{"compound": "Ag2Be2F7", "space_group": "C2/m", "method": "r2SCAN", "average Bader charge of Ag [e]": 1.09, "average Bader charge of Be [e]": 1.78, "average Bader charge of F [e]": -0.82}
{"compound": "C5H5ClCuN3O2", "space_group": "P21/c", "method": "r2SCAN+rVV10", "average Bader charge of Cu [e]": 0.64, "average Bader charge of C [e]": 0.40, "average Bader charge of O [e]": -0.52, "average Bader charge of N [e]": -0.77, "average Bader charge of H [e]": 0.27, "average Bader charge of Cl [e]": -0.66}
{"compound": "CaPd2Ge2", "space_group": "I4/mmm", "method": "r2SCAN", "average Bader charge of Ca [e]": 1.45, "average Bader charge of Pd [e]": -0.60, "average Bader charge of Ge [e]": -0.13}
{"compound": "La2PdSi3", "space_group": "Imm2", "method": "r2SCAN", "average Bader charge of La [e]": 1.52, "average Bader charge of Pd [e]": -1.04, "average Bader charge of Si [e]": -0.66}
{"compound": "La2Rh3IrGe4", "space_group": "P-4m2", "method": "r2SCAN", "average Bader charge of La [e]": 1.58, "average Bader charge of Rh [e]": -0.61, "average Bader charge of Ir [e]": -0.97, "average Bader charge of Ge [e]": -0.09}
{"compound": "Cs2PuO2F4", "space_group": "C2/m", "method": "r2SCAN+U", "average Bader charge of Cs [e]": 0.93, "average Bader charge of Pu [e]": 2.85, "average Bader charge of O [e]": -0.83, "average Bader charge of F [e]": -0.76}
{"compound": "Ga2Te3", "space_group": "Cc", "method": "r2SCAN+rVV10", "average Bader charge of Ga [e]": 0.67, "average Bader charge of Te [e]": -0.45}
{"compound": "Mg2TiRh4Sn", "space_group": "P4/mmm", "method": "r2SCAN", "average Bader charge of Mg [e]": 1.60, "average Bader charge of Ti [e]": 1.52, "average Bader charge of Rh [e]": -1.30, "average Bader charge of Sn [e]": 0.46}